{"compound": "SiHCl3 adsorbed on the clean Ti(0001) surface", "system": "coverage 0.84 per nm², intact", "method": "vdW-DF2", "remark": "the same calculation in r2SCAN+rVV10 missed its lab check; at best metastable, as a reacted form is lower in r2SCAN+rVV10", "electronic adsorption energy ΔE_ads, exothermic negative [eV]": -0.31}